AlN (aluminum nitride) (P63mc, hexagonal) (wurtzite structure, in tension along [0001], other stresses relaxed) was studied in DFT-PBEsol, where its true stress at 15% tensile strain equals 40.8 GPa, its true stress at 16.4% tensile strain equals 41.1 GPa, its true stress at 17.5% tensile strain equals 41.0 GPa, its true stress at 18.8% tensile strain equals 39.4 GPa and its true stress at 20% tensile strain equals 37.3 GPa.